DFT results

Crystal, Space group, Case, Method, Electron work function [eV]
Nb2PSe2, P63/mmc, (0001) surface, GGA-PBEsol, 5.59
orthorhombic Ruddlesden–Popper Ni3La4O10, Cmce, (171) face, r²SCAN, 4.98
LiRhAl2, Cmcm, (010) surface, r²SCAN, 3.62
Cr2RhO6, P42/mnm, (101) surface, r²SCAN, 6.63
Au2Pt7Mn3, C2221, (021) face, r²SCAN, 5.09
Sn2Ca5, Cccm, (110) face, r²SCAN, 2.44
TbYAs2, P4/mmm, (110) surface, r2SCAN+rVV10, 4.06
MgFeRh2, Fm-3m, (210) surface, r²SCAN, 4.06